Simulation summary

r2SCAN+rVV10 predicts that one adsorbed aluminum atom at a step with a triangular microfacet (B type) on the (0001) surface of zinc (remark: this method missed its lab check on barriers; the adatom is metastable, as it's lower once it enters or rearranges the surface; probably depends on the cell's size; the saddle is unconfirmed) has an additional step-edge barrier for hopping down, taken as descent saddle energy minus terrace saddle energy of 0.230 eV.